crystal & space group & theory & remark & ΔE$_f$ [eV per atom] \\
\hline
ZrNb$_3$WC$_5$ (zirconium niobium tungsten carbide) & R3m, #160 & r2SCAN & doubtful: it includes the strain energy of another functional's geometry & -0.60 \\
CdTiBi$_2$ intermetallic & R3m, #160 & PW91 & - & 0.22 \\
AlBNAs & P-6m2 & PBE+D3(BJ) & - & -0.14 \\
PdNi2Si3 & P4mm & PBEsol & doubtful: it includes the strain energy of another functional's geometry & -0.50 \\
Mn6IrAu & P-6m2 & MACE-MPA-0 (machine-learned potential) & - & 0.00 \\
ordered Cd$_{0.5}$Hg$_{0.5}$Se$_{0.5}$Te$_{0.5}$ & P3m1, #156 & PBE & - & -0.35 \\
Pb$_2$InVO$_6$ (lead indium vanadium oxide) & P4/mmm, #123 & r2SCAN & - & -1.73 \\
Mo$_3$SiO$_4$ & Imm2, #44 & PBEsol & - & -1.07 \\
zinc blende Sn$_{0.5}$Ge$_{0.5}$ & - & r2SCAN & doubtful: it includes the strain energy of another functional's geometry & 0.03 \\
ZrGeO$_4$ & P$\bar{4}$m2, #115 & MS2 & doubtful: it includes the strain energy of another functional's geometry & -2.47 \\
ZnSnO$_2$ (zinc tin oxide) & P4mm, #99 & MACE-MPA-0+D3(BJ) (machine-learned potential) & doubtful: it relaxed to a cell whose proportions differ from the given one's by over 8% & -1.26 \\
ordered GeTe$_{0.75}$Se$_{0.25}$ & Pm$\bar{3}$m, #221 & PBE & - & -0.13 \\